Computed values

When the BaAu3Ge(201) surface [P4/nmm, No. 129] (Ge termination above Au) is calculated with DFT-r2SCAN, the surface energy is 0.55 J/m2. When a V_Zn center in Mg2ZnN2 [I4/mmm, No. 139] is calculated with r2SCAN with HSE06 band edges (remark: further charges may be stable), the unpaired electrons (charge +4) is 0.00, the unpaired electrons (charge +3) is 1, the unpaired electrons (charge +2) is 0.00 and the unpaired electrons (charge -1) is 1. When the nitrogen–tantalum anti-site defect pair in Ta3N5 [Cmcm, No. 63] (charge: 0) is calculated with DFT-r2SCAN (remark: ends as another defect, in which an exchanged atom lies far from the site that it was given), the energy to exchange two nearby atoms is 10.98 eV. We ran DFT-HSE06 on a Mo_i center in MoO3 [Pna21, No. 33] and found that its transition level above valence band (+6/+5) is 2.33 eV and its transition level below conduction band (+6/+5) is 0.75 eV. We ran r2SCAN with HSE06 band edges on a Cr_Ga center in Ca3Ga2P4 [C2/c, No. 15] and found that its unpaired electrons (charge +1) is 2, its unpaired electrons (charge 0) is 3, its unpaired electrons (charge -1) is 4 and its unpaired electrons (charge -2) is 5. When S on O's site in beta-Mg2P2O7 [C2/m] (site 8j at 0.23 0.15 0.22) is calculated with DD-RSH-CAM, the transition level above valence band (+2/0) is 3.35 eV and the transition level below conduction band (+2/0) is 6.77 eV. We ran DFT-r2SCAN on the ThIrAl(10-10) surface [P-62m, No. 189] (Th termination above Ir) and found that its outer atoms move out from slab middle (Th) is -0.16 Å. We ran r2SCAN+rVV10 on the Tl2Pb(SeO4)2(0001) surface [R-3m, No. 166] (Tl termination above 3 O) and found that its calculated gap at face is 3.93 eV. When the (001) surface of Ca2MgWO6 [P21/c] (ending in half a plane of Ca2O2 over 2 O, from the bulk band edges) is calculated with DFT-HSE06, the ionization potential is 5.67 eV. When the rock salt YN(110) surface (a half-occupied layer of YN termination above YN) is calculated with DFT-r2SCAN, the calculated gap at face is 0.58 eV. We ran DFT-HSE06 on the Ba2La3Si3O12F(0001) surface [P63/m, No. 176] (a half-occupied layer of Ba termination above 3 O, La3Si3O6F, 3 O, 2 Ba and 3 O, from the bulk band edges) and found that its ionization potential is 6.46 eV. When C_Ga-S_N in wurtzite GaN is calculated with DFT-r2SCAN (remark: the host may rearrange around C_Ga–S_N(0)), the transition level above valence band (+1/0) is 2.52 eV. When the (101) surface of CaIr2Ge2 [I4/mmm] (ending in half a plane of Ca over Ir) is calculated with DFT-r2SCAN, the outer atoms move out from slab middle (Ca) is -0.22 Å. When Ba2Ir [C2/m] is calculated with r2SCAN+rVV10, the layer spacing in the crystal is 7.56 Å and the shortest contact between layers is 4.79 Å. When the (100) surface of Cs3MgH5 [I4/mcm] (ending in Cs over 2 H) is calculated with DFT-r2SCAN, the tensile surface stress averaged over directions is 0.1 N/m. We ran r2SCAN with HSE06 band edges on a H_i center in ZrF4 [P21/c, No. 14] (growth conditions most conducive to defect formation) and found that its formation energy with Fermi level in mid gap is 0.01 eV. When Al vacancy in Cu2Al2Te3Se [C2] (in the growth that favours it most) is calculated with r2SCAN+rVV10 with HSE06 band edges (remark: further charges may be stable), the formation energy with Fermi level at valence band top (charge -2) is 3.40 eV and the formation energy with Fermi level at valence band top (charge -3) is 4.30 eV. We ran DFT-HSE06 on a V_Se center in La2O2Se [P-3m1, No. 164] and found that its transition level above valence band (+2/+1) is 1.88 eV, its transition level below conduction band (+2/+1) is 1.51 eV, its transition level above valence band (+1/0) is 2.88 eV and its transition level below conduction band (+1/0) is 0.50 eV. We ran DFT-HSE06 on the KMo2O2Cl7(010) surface [C2/c, No. 15] (KCl3 termination above 2 Cl and O2Cl2, from the bulk band edges) and found that its ionization potential is 7.07 eV. When the V2W2Mo3(001) surface [C2/m, No. 12] (Mo termination above V and, on the other side, V termination above W) is calculated with DFT-r2SCAN, the mean surface energy is 3.55 J/m² and the mean tensile surface stress averaged over directions is 2.5 N/m. When a V_O center in Ba3Si2B6O16 [P-1, No. 2] (site multiplicity 2, Wyckoff letter i, coordinates 0.37, 0.95, 0.2) is calculated with r2SCAN with HSE06 band edges (remark: further charges may be stable), the transition level above valence band (+2/0) is 3.48 eV and the transition level below conduction band (+2/0) is 3.89 eV. When a Cl_O center in Cd3(AsO4)2 [P21/c, No. 14] (crystallographic site 4e, x/a = 0.12, y/b = 0.56, z/c = 0.11) is calculated with DFT-HSE06, the transition level above valence band (+1/-1) is 3.15 eV and the transition level below conduction band (+1/-1) is 0.35 eV. When the HfNbO4(310) surface [I41md, No. 109] (2 O termination above HfNb and, on the other side, 2 O termination above 2 O, HfNb and 2 O) is calculated with DFT-r2SCAN, the mean surface energy is 1.13 J/m² and the mean tensile surface stress averaged over directions is 1.3 N/m. We ran DFT-HSE06 on the Mg2RuH6(110) surface [Fm-3m, No. 225] (a half-occupied layer of H termination above Mg2RuH2, from the bulk band edges) and found that its electron affinity is 2.56 eV.